DFT results

## Ag3CuIn4Te8 [P-4], (101) surface, ending in 2 Te over 2 In, from the bulk band edges
r2SCAN+rVV10 results
ionization energy: 5.1 eV